First-principles data

| Crystal | Space group | Method | Result |
|---|---|---|---|
| Sc6Sn2O | P-3m1, No. 164 | r²SCAN | net spin moment 0.5 μB per atom |
| Cu2TiIn | P63/mmc, No. 194 | r²SCAN | ⟨q_Bader⟩(Cu) -0.68 e; ⟨q_Bader⟩(Ti) 1.36 e; ⟨q_Bader⟩(In) 0.00 e |